Computed values

formula  case  functional  remark  highest harmonic vibrational frequency of the defect atoms (host fixed) [1/cm]  q_Bader of that F [e]
fluorine interstitial in a-InGaZnO4  q = -1, fluoride, d(F–Zn) = 2.07 Å, 2.10 Å, 2.11 Å  r²SCAN  a learned potential made the glass  328  -0.80